compound & symmetry & method & remark & result \\
\hline
Zr2NbGe2 & P4/mbm & DFT-HSE06 & doubtful: it includes the strain energy of another functional's geometry & enthalpy of formation -0.9 eV/atom \\
HgCd3S4 & R3m & DFT-r2SCAN & - & arithmetic mean of the Voigt and Reuss shear moduli 16.35 GPa; Young's modulus E in the Hill approximation 45.01 GPa; single-crystal elastic constant C11 88.47 GPa; single-crystal elastic constant C12 49.59 GPa; single-crystal elastic constant C13 43.82 GPa \\
BaSrGa2F10 & C2 & sX-LDA & - & calculated bandgap 8.4 eV \\
Ta$_{4}$NbW$_{5}$ & P4/mmm & PET-OMat-S (machine-learned potential) & without LO-TO splitting & ω$_{max}$(Γ) 233 cm^-1 \\